Simulation summary

The (010) surface of AgBi2Se3Cl (P21/m) (8.2 Å film) was studied in MS1, where its electron affinity equals 4.2 eV. Within HSE06, cadmium oxalate (CdC₂O₄) (P2₁/c) is found to have a calculated largest eigenvalue gap in the neighborhood of the Fermi level of 5.241 eV and a calculated E_gap (HOMO-LUMO) of 5.241 eV. A Bi-for-Ge substitution in AlGeO₅Y (Pbam) (1 in 4) was studied in PBEsol (remark: doubtful), where its M_tot per cell equals 0.500 Bohr magnetons and its largest local magnetic moment (spin contribution) equals 0.100 Bohr magnetons. Within optB88-vdW, the (110) surface of Hf4CN (I41md) (10.7 Å film) (remark: doubtful: it includes the strain energy of another functional's geometry) is found to have an E_surf of 2.7 J/m2. A neutral Si-on-Sn antisite (site 1 of 3) in Ge₉Si₂Sn₃ (P1) (28-atom cell, from the pure elements) was studied in optPBE-vdW (remark: doubtful: it includes the strain energy of another functional's geometry), where its E_f equals -0.2 eV. Within r2SCAN, a N-for-C substitution in yttrium platinum borocarbide (YPt₂B₂C) (I4/mmm) (20% N) is found to have a length of lattice vector a of 3.779 Å, a cell parameter along the c axis of 10.75 Å, a mean dopant–neighbour distance over the 2 closest atoms of 1.413 Å and a relative change in volume per atom of -0.364 %. The (100) surface of Cu₂InSi (P2₁/m) (7.9 Å film) was studied in PBEsol, where its E_surf equals 1.3 J/m2. Within SevenNet-l3i5 (machine-learned potential), the (112̄0) surface of C₂Y₃ (R3̄m) (3.6 Å film) is found to have an E_surf of 1.2 J/m2. Within PET-MAD-S 1.6 (machine-learned potential), AtCoO₆Sr (P312) (remark: without LO-TO splitting) is found to have a highest optical phonon frequency at Γ of 622 1/cm. Within PBEsol+DMFT, a K-for-Li substitution in ilmenite-type lithium niobate (R3̄) (1 in 8) is found to have a largest long-lived d-shell local moment in the paramagnetic state of 0.057 Bohr magnetons and a largest instantaneous d-shell magnetic moment of 1.368 Bohr magnetons. Within PBEsol, the (010) surface of Co₂Ga₄Zr₃ (C2/m) (8.1 Å film) is found to have a density of states N(E) averaged over approximately EF ± 0.2 eV of 0.834 states/eV per atom. The (100) surface of Mg5Sb (Cmmm) (8.9 Å film) was studied in PBEsol+D3(BJ) (remark: doubtful: the k-mesh, or the interpolation on it, may be too coarse), where its density of states N(E) averaged over approximately EF ± 0.2 eV equals 0.432 states/eV per atom.